Simulation summary

| Compound | Symmetry | System | Functional | Remark | Result | experimental value |
|---|---|---|---|---|---|---|
| Mg$_{2}$Si (dimagnesium silicide) | Fm$\bar{3}$m | -1.2% uniaxial strain along [111] | rSCAN | - | energy relative to the unstrained cell 1.152 meV/atom; uniaxial stress, positive in tension -1.472 GPa | - |
| RhCuAl2 | Fm-3m | - | r2SCAN | - | phonon-limited resistivity at 300 K 10.8 μΩ cm | - |
| TlGaPAs | R3m | - | PET-OMAD-S (machine-learned potential) | without LO-TO splitting | highest zone-center phonon frequency 327 cm-1 | - |
| CdSnS$_{2}$ | P$\bar{6}$m2 | - | PBEsol | - | lowest optical phonon at the zone centre (negative if imaginary) 65.81 cm⁻¹ | - |
| Li$_{2}$CuGe | F$\bar{4}$3m | - | MS2 | doubtful: it includes the strain energy of another functional's geometry | formation energy -0.31 eV/atom | - |
| zincblende aluminum monophosphide | F$\bar{4}$3m | -0.5% biaxial strain in the (001) plane | GFN1-xTB (tight binding) | - | volume 21.4 Å³/atom | - |
| Pd (palladium) | - | at 8 GPa | PBEsol | - | lattice constant a 3.829 Å; density 12.59 g/cm³; mean distance to the nearest neighbour 2.708 Å; shortest distance from Pd to its first shell of neighbours 2.708 Å; longest distance from Pd to its first shell of neighbours 2.708 Å; change in volume -3.493 % | Pd (ccp, Fm-3m) at ambient pressure: a = 3.889 Å; Pd (cubic, Fm-3m) at ambient pressure: density = 12.02 g/cm³ (293 K) |
| CaAlSiH | P3m1 | - | PBEsol | - | shear modulus (Hill average) 41.18 GPa; Young's modulus (Hill average) 99.41 GPa; elastic constant C11 157.7 GPa; elastic constant C12 52.03 GPa; elastic constant C13 27.92 GPa; elastic constant C33 54.98 GPa | - |
| NiAs-type AuSn | - | +3% biaxial strain in the (11-20) plane | RPBE | - | computed band gap 0.00 eV | unstrained AuSn (B8_1, P63/mmc): band gap = 0 eV (a metal, no gap) |
| AlB2-type vanadium diboride | - | +1.5% uniaxial strain along [11-20], other dimensions held | PET-OMAD-S (machine-learned potential) | - | lowest optical phonon at the zone centre (negative if imaginary) 447.3 cm⁻¹ | - |
| MgZnO2 | P4/mmm | - | PET-MAD-S 1.6+D3(BJ) (machine-learned potential) | - | volume 9.4 Å³/atom | - |
| hcp Sr | P63/mmc | - | PET-OMAD-S (machine-learned potential) | - | shear modulus (Hill average) 6.19 GPa; Young's modulus (Hill average) 15.79 GPa; elastic constant C11 20.05 GPa; elastic constant C12 10.87 GPa; elastic constant C13 4.10 GPa; elastic constant C33 27.30 GPa | Sr (Fm-3m): shear modulus = 6.08 GPa; Sr (fcc, Fm-3m): Young's modulus = 15.69 GPa |